{"formula": "tetragonal WTi4C5", "sg": "I4/m", "xc": "PET-OMAD-S (machine-learned potential)", "lowest zone-centre optic mode frequency (negative when imaginary) [1/cm]": 181.7}
{"formula": "orthorhombic Zn4SSe2Te", "sg": "Pmm2", "xc": "Stillinger-Weber (force field)", "lowest zone-centre optic mode frequency (negative when imaginary) [1/cm]": 68.99}
{"formula": "orthorhombic Ga2AlBP4", "sg": "Amm2", "case": "-4.5% uniaxial strain parallel to [010]", "xc": "PBEsol", "lowest zone-centre optic mode frequency (negative when imaginary) [1/cm]": 74.46}
{"formula": "tetragonal Sc2MnNiAu8", "sg": "I4/mmm", "xc": "r2SCAN", "lowest zone-centre optic mode frequency (negative when imaginary) [1/cm]": 33.02}
{"formula": "orthorhombic Rb2PtSe2", "sg": "Immm", "case": "(100) in-plane biaxial strain of +2.4%", "xc": "PBEsol", "lowest zone-centre optic mode frequency (negative when imaginary) [1/cm]": 47.61, "orientationally averaged electronic relative permittivity εr,∞": 5.961, "static refractive index n(0) averaged over directions": 2.442}
{"formula": "monoclinic MgTiO3", "sg": "C2/m", "xc": "r2SCAN", "lowest zone-centre optic mode frequency (negative when imaginary) [1/cm]": 113.7, "mean phonon thermal conductivity κph at a temperature of 300 K [W/(m·K)]": 11.70, "average lattice thermal conductivity of the isotopically pure crystal at 300 K [W/(m·K)]": 11.85, "experiment": "MgTiO3 (R-3): thermal conductivity 6.7 W/(m K) (ceramic, 298 K, 1.7% porosity)"}
{"formula": "ZrRhCoAl", "sg": "F-43m", "xc": "PBEsol", "remark": "not the ground state", "lowest zone-centre optic mode frequency (negative when imaginary) [1/cm]": 171.3}
{"formula": "MgTiZn", "sg": "P4/nmm", "xc": "PBEsol", "lowest zone-centre optic mode frequency (negative when imaginary) [1/cm]": 104.1}
{"formula": "tetragonal Li2O", "sg": "P4_2/mnm", "case": "-0.75% uniaxial strain parallel to [100]", "xc": "PBEsol", "lowest zone-centre optic mode frequency (negative when imaginary) [1/cm]": 150.2, "mean phonon thermal conductivity κph at a temperature of 300 K [W/(m·K)]": 18.78, "lattice thermal conductivity perpendicular to the c axis at 300 K [W/(m·K)]": 15.20, "c-axis κ_lat at 300 K [W/(m·K)]": 25.93, "average lattice thermal conductivity of the isotopically pure crystal at 300 K [W/(m·K)]": 19.36}
{"formula": "cubic Sn6SiO8", "sg": "F-43m", "xc": "r2SCAN", "lowest zone-centre optic mode frequency (negative when imaginary) [1/cm]": -88.96}
{"formula": "rhombohedral ZnAl", "sg": "R-3m", "xc": "MACE-MPA-0 (machine-learned potential)", "lowest zone-centre optic mode frequency (negative when imaginary) [1/cm]": 62.84}
{"formula": "tetragonal V2Si", "sg": "I4/mcm", "case": "using the Mo2Si cell parameters", "xc": "PBEsol", "lowest zone-centre optic mode frequency (negative when imaginary) [1/cm]": 111.1}
{"formula": "orthorhombic ordered In0.8Al0.2P", "sg": "Imm2", "xc": "r2SCAN", "lowest zone-centre optic mode frequency (negative when imaginary) [1/cm]": 58.36, "mean phonon thermal conductivity κph at a temperature of 300 K [W/(m·K)]": 28.10, "average lattice thermal conductivity of the isotopically pure crystal at 300 K [W/(m·K)]": 28.20}
{"formula": "KAgAlF6", "sg": "C2", "xc": "HSE06", "lowest zone-centre optic mode frequency (negative when imaginary) [1/cm]": -33.40}
{"formula": "tetragonal Al2CS", "sg": "P-4m2", "xc": "PET-OMat-S (machine-learned potential)", "lowest zone-centre optic mode frequency (negative when imaginary) [1/cm]": 218.2}
{"formula": "tetragonal ordered Sc0.5In0.5N", "sg": "P4mm", "xc": "PBEsol", "lowest zone-centre optic mode frequency (negative when imaginary) [1/cm]": 83.68, "mean phonon thermal conductivity κph at a temperature of 300 K [W/(m·K)]": 11.44, "lattice thermal conductivity perpendicular to the c axis at 300 K [W/(m·K)]": 13.12, "c-axis κ_lat at 300 K [W/(m·K)]": 8.091, "average lattice thermal conductivity of the isotopically pure crystal at 300 K [W/(m·K)]": 11.45}